DFT results

r²SCAN predicts that an In atom (bonded to 6 O; to 5 O without the defect; 3.28 Å from the defect) at interstitial H (charge -1; as a hydroxyl; nearest metals Ga at 2.5 Å, In at 2.5 Å, In at 2.9 Å, In at 2.9 Å and Ga at 2.9 Å) in amorphous In-Ga oxide (In:Ga = 2:1) (remark: such values missed their lab check, which had only other elements; a learned potential made the glass; metals trap two of the electrons, and in HSE06 such forms are almost never as stable as charge +1; includes a lasting rearrangement of the glass) has a ¹¹⁵In quadrupolar coupling constant C_Q of -335 MHz and a η_Q of 0.54.

r²SCAN predicts that a freestanding NW (wire axis ∥ [010], D = 1.35 nm) of platinum monosilicide in Pnma, #62 (34 atoms per unit cell, composition Pt₁₇Si₁₇, T = 300 K, transport along the wire axis, projected onto atomic spheres) has a proportion of the total ballistic conductance G_bal on atoms with reduced coordination of 68.0 %.